Formula	Symmetry	Functional	Volume [Å³/atom]
PbHgYb	P63/mmc, #194	r²SCAN	27
AlNaSiTe4	I-4, #82	r2SCAN+rVV10	33